r2SCAN meta-GGA predicts that Ga2GeTe (I-42d) has a magnetization M of 0.00 μB per atom. DFT (PBEsol) predicts that Cu3Si (I4/mmm) has a magnetization M of 0.00 μB per atom. r2SCAN meta-GGA predicts that LiNi7O8 (P-1) has a crystallographic density Dx of 6.41 g cm⁻³, an energy relative to the most stable decomposition products of 14 meV/atom, an energy of cohesion of 4.81 eV atom⁻¹ and a DOS at EF of 0.38 per eV per atom. r2SCANh predicts that SrLaNi2O6 (Fm-3m) (remark: the magnetic order is undecided) has a magnetization M of 0.10 μB per atom. DFT (PBEsol) gives TiPd3 (P63/mmc) a compression modulus of 206 GPa. r2SCAN meta-GGA predicts that a (210)-oriented surface of Zn5Ga12O2N14 (Pm) has a surface energy σ of 1.65 J/m^2. r2SCAN meta-GGA gives TiTa4AlGe2 (I4/mcm) a crystallographic density Dx of 11.86 g cm⁻³, an energy of cohesion of 6.44 eV atom⁻¹ and a DOS at EF of 0.422 per eV per atom. r2SCAN+U predicts that MnAlNbO5 (P-1) has a compression modulus of 125 GPa. r2SCAN meta-GGA gives Fe2VAl (I-4m2) a compression modulus of 131 GPa. HSE06 hybrid DFT predicts that Pb3MoO6 (P21/m) has a magnetization M of 0.00 μB per atom. r2SCAN meta-GGA predicts that Tc11Ge (Pmm2) (no spin) has a ΔHf of -0.05 eV atom⁻¹. HSE06, on the structure from r2SCAN+rVV10, of the electrons alone, at long wavelengths predicts that PbHfS3 (Pnma) has an optical birefringence from the HSE06 hybrid functional of 0.012 and a refractive index from the HSE06 hybrid functional of 3.053.